First-principles data

Mo(110) with one threefold-site O atom per two top-layer Mo atoms (2×1 periodicity), surface Mo atom (bonded to 2 O and 10 Mo, and to C of the adsorbate; 1.1 Å below the adsorbate-free surface's top heavy atom; one of 2 alike) beside intact adsorbed tricarbonyl(2,3-dimethylbutadiene)ruthenium, θ = 0.89 nm⁻² by r2SCAN on r2SCAN+rVV10 geometries (remark: at best metastable, as a reacted form is lower) -> Mo Bader charge (ground state) 0.72 e, Mo Bader charge (core-hole state, incl. hole charge) 0.25 e, range of initial-state Mo 3d5/2 core-level shifts among like atoms (max − min) 0.05 eV